tetragonal tin zirconium oxide SnZrO₃ (space group P4mm, tetragonal)
functional: TASK
me*: 0.34 m_e